CrFe2Se4 (space group Cm); r2SCAN; net magnetic moment μ 0.00 Bohr magnetons per atom
Cu5SiSb (space group P4/mmm); r2SCAN; 450 nm reflectance 53 %; 550 nm reflectance 40 %; 633 nm reflectance 33 %; 650 nm reflectance 33 %
Ga2In2Ca (space group I4/mmm); r2SCAN; elastic tensor component C11 60.7 GPa; elastic tensor component C12 56.5 GPa; elastic tensor component C13 31.5 GPa; elastic tensor component C33 104 GPa; elastic tensor component C44 20.1 GPa; elastic tensor component C66 16.4 GPa
Bi3GaK6 (space group P2_1/m); r²SCAN+rVV10; enthalpy of formation -0.49 eV per atom
ZrAg4F10 (space group I4/m); r2SCAN; NN Zr–F separation 2.13 Å; NN Ag–F separation 2.29 Å
NiCoTi (space group P-3m1); r2SCAN; calculated band gap 0.00 eV
TaC10N2H10Cl4 (space group C2/m); r²SCAN+rVV10 shifted to the HSE06 gap; calculated offset of the absorption onset above the band gap 0.45 eV; direct absorption onset at α = 10 μm⁻¹ 2.43 eV; linear absorption coefficient (direct transitions, 589 nm) 0.43 per μm; limiting efficiency of a 0.5-micrometre-thick solar cell based on the direct absorption spectrum 13.3 %
C15H21NO2 (space group P-1); r²SCAN+rVV10 shifted to the HSE06 gap; n (λ = 589 nm, E at 44° to b) 1.59; refractive index at 589 nm for light polarized at 39° to a 1.74; index of refraction at 589 nm for light polarized 39° from the c-axis 1.79
IrRh2V3 (space group Ima2); r2SCAN; saturation magnetisation μ_0M_s 0.12 T; spin polarization at EF 0.0 %
Cu2Si (space group Immm); r2SCAN; bulk elastic modulus 150 GPa
HP-SnAgEr; r2SCAN; unscreened Drude plasma energy 1.69 eV; unscreened plasma energy (minimum over polarisation directions) 1.37 eV; position of the lowest plasmon resonance 13.55 eV; αs (opaque sample) 50 %; T_lum (film thickness 10 nm) 21 %; spectral width of the hyperbolic regime 0.00 eV
MoNb4Se10 (space group R3m); r²SCAN+rVV10; saturation magnetisation μ_0M_s 0.12 T; spin polarization at EF -66 %
SnPd6Ni (space group P4/mmm), 119Sn Mössbauer effect; r2SCAN; Sn IS vs. CaSnO3 or SnO2 1.56 mm/s; tin quadrupole splitting Δ -0.20 mm/s; principal EFG component Vzz at the Sn site 2.37 ×10²¹ V/m²; EFG asymmetry (Sn) 0.39
CuLaCaTe2Se (space group Cmcm); r²SCAN+rVV10 shifted to the HSE06 gap; long-wavelength refractive index 2.91; electronic contribution to the dielectric constant 8.46; refractive index n (λ = 589 nm) 3.44; long-wavelength refractive-index anisotropy 0.026; birefringence at 589 nm 0.148; direct absorption onset at α = 1 μm⁻¹ 1.79 eV
Ac2BrF5 (space group Immm); r2SCAN; energy above hull (E_hull) 41 meV/atom; cohesive energy of the solid 5.78 eV per atom; mass per unit volume 6.52 g/cm^3; formation energy with SOC -4.176 eV per atom
Ba3Pd2Ga2 (space group Immm); r2SCAN; unscreened Drude plasma energy 2.73 eV; unscreened plasma energy (minimum over polarisation directions) 1.94 eV; position of the lowest plasmon resonance 7.07 eV; localised surface plasmon Q factor (−ε1/ε2) for 633 nm light 0.18; αs (opaque sample) 46 %; T_lum (film thickness 10 nm) 33 %
TbPm2K3S6 (space group C2/m); r²SCAN+rVV10; b-axis electron effective mass 0.50 m_0; effective electron mass in the a direction 0.50 m_0; effective electron mass along c* 0.72 m_0
La2P4O13 (space group C2/c); r2SCAN; elastic tensor component C46 -5.6 GPa
Nb2Ti3B6 (space group Cmmm); r2SCAN; elastic tensor component C11 554 GPa; elastic tensor component C12 101 GPa; elastic tensor component C13 140 GPa; elastic tensor component C22 513 GPa; elastic tensor component C23 119 GPa; elastic tensor component C33 452 GPa
Ti3TaSe8 (space group R-3m); r²SCAN+rVV10; V/N 22.7 Å^3/atom
BiIn4Au3Sr2 (space group P-4m2); r2SCAN; ωp 3.94 eV; vF,rms 7.14 ×10⁵ m/s; interconnect figure of merit ρλ 23.7 ×10⁻¹⁶ Ω m²; minimum plasma energy ħω_p 2.67 eV; largest principal value of ωp 4.44 eV; ρλ along the most favorable axis 18.9 ×10⁻¹⁶ Ω m²
Heusler AlHfRu2; r2SCAN; Bader volume averaged over Ru sites 20.8 Å3; Bader volume averaged over Hf sites 12.0 Å3; Bader volume averaged over Al sites 6.8 Å3
InAgLa4 (space group P4/mmm); r2SCAN; V/N 32.8 Å^3/atom
BaAgSe2O8 (space group P-1); r2SCAN; energy above hull (E_hull) 46 meV/atom; cohesive energy of the solid 3.86 eV per atom; mass per unit volume 4.99 g/cm^3
PtMoTa6 (space group I4/mmm); r2SCAN; occupation n_5d per Ta atom 4.0; occupied Ta 5d band center relative to the Fermi level -2.23 eV; occupation n_4d per Mo atom 5.5; occupied Mo 4d band center relative to the Fermi level -2.15 eV; occupation n_5d per Pt atom 8.7; occupied Pt 5d band center relative to the Fermi level -4.68 eV
PdCr2Te4 (space group Fd-3m); r²SCAN+rVV10; Pd spin moment magnitude (with SOC) 0.16 Bohr magnetons; Cr spin moment magnitude (with SOC) 3.09 Bohr magnetons; total spin mag. moment incl. SO coupling 5.62 μB per formula unit
Ca3Hf2NbN6 (space group C2/m); r2SCAN; imaginary part of the interband dielectric function at 3 eV 8.5; imaginary part of the interband dielectric function at 5 eV 4.3
AlInSc6 (space group P4/mmm); r2SCAN; bulk elastic modulus 66 GPa
Au6Cu5Hf (space group Immm); r2SCAN; NN Cu–Au separation 2.65 Å; NN Hf–Au separation 2.79 Å
Pb2Cu2Br7 (space group C2/m); HSE06; calculated min. direct gap 1.25 eV; calculated fundamental gap including spin–orbit effects 1.17 eV
SnMn5O8 (space group P1); r²SCAN+U; energy above hull (E_hull) 85 meV/atom; mass per unit volume 5.21 g/cm^3; formation energy with SOC -1.938 eV per atom
Pu2CuTlSe4 (space group Cmcm); HSE06; calculated min. direct gap 1.40 eV